Simulation summary

Formula & System & Method & Remark & avg. phonon-defect scattering rate (ΔM only, f = 2 THz) [ns⁻¹] & avg. phonon-defect scattering rate (ΔM only, f = 3 THz) [ns⁻¹] & avg. phonon-defect scattering rate (ΔM only, f = 4 THz) [ns⁻¹] & avg. phonon-defect scattering rate (ΔM only, f = 6 THz) [ns⁻¹] & avg. phonon-defect scattering rate (ΔM only, f = 8 THz) [ns⁻¹] & avg. phonon-defect scattering rate (ΔM only, f = 12 THz) [ns⁻¹] \\
\hline
4H-silicon carbide & Ba-on-Si substitution, 4H, Si(k) site, q = -2, defect concentration 1×10²⁰ cm⁻³, free-carrier scattering neglected & PBEsol (partly with r2SCAN force constants) + T-matrix and Boltzmann transport & the same calculation in r2SCAN missed its lab check on dopants that give free carriers; from a small supercell, whose images affect the defect strongly & 1.8 & 16 & 170 & 170 & 64 & 65 \\